VMo [Fd-3m], (110) surface, 17.2 Å film | DFT (LDA) | work function φ 4.9 eV
Ni2Sn3 [P6_3/mmc, No. 194], neutral vacant Sn site (10-fold site), 30-atom cell, Sn-rich | r2SCAN+SOC | energy of formation 1.4 eV
(100)-oriented Sr4BiTe2Br surface [I4/mmm, No. 139], 16.4 Å film | hybrid DFT (HSE06) | valence band maximum below the vacuum level 3.9 eV
(11-20)-oriented Co3Pd2Ni3 surface [R3m, No. 160], 5.1 Å film | DFT (r2SCAN) | average nearest-neighbor distance 2.401 Å | film thickness (nucleus to nucleus) 4.234 Å | shortest interatomic distance 2.293 Å
(001)-oriented Mg2Au3Ag4 surface [C2/m, No. 12], 8.1 Å film | HLE17 | near-Fermi-level density of states (DOS, window half-width ≈ 0.2 eV) 0.325 states/eV per atom
MgZn2Se2Te [P3m1, No. 156], Bi substitutional on Se (site 4 of 4), 1 in 12 | DFT-PBEsol | calculated energy separation between the highest filled and lowest empty states 0.000 eV
TiTaSi [P31m, No. 157], As substitutional on Si (6-fold site), 1 in 9 | DFT (r2SCAN) (remark: doubtful: the average over energy may be far from the value at the Fermi level itself, and can even change the other way) | near-Fermi-level density of states (DOS, window half-width ≈ 0.4 eV) 0.793 states/eV per atom
Co2Pt5Ni5 [C2/m], neutral N interstitial, 36-atom cell | DFT-PBEsol (remark: doubtful) | net μ_spin per cell 22.99 Bohr magnetons
(100)-oriented TaNb8 surface [I4/mmm, No. 139], 19.6 Å film | DFT-PBEsol | near-Fermi-level density of states (DOS, window half-width ≈ 0.2 eV) 1.258 states/eV per atom
TiNi4Al5 [P4/mmm, No. 123] | MEAM (force field) (remark: doubtful: it relaxed to a cell whose proportions differ from the given one's by over 8%) | V/N 13 Å3/atom
CdHgS2 [I-42d, No. 122] | DFT-PBEsol | V/N 25 Å3/atom
BaMg9Al3 [P-1], neutral Al vacancy (next to 10 Mg), 26-atom cell | DFT (r2SCAN) | near-Fermi-level density of states (DOS, window half-width ≈ 0.4 eV) 0.382 states/eV per atom